First-principles data

Formula; Symmetry; System; Theory; Shortest helium-iridium distance [Å]; off-centre distance of helium from the closest ideal iridium site (vacated) [Å]
iridium; #225; He trapped at a vacancy, helium with 12 Ir in its first coordination shell; r2SCAN; 2.71; 0.00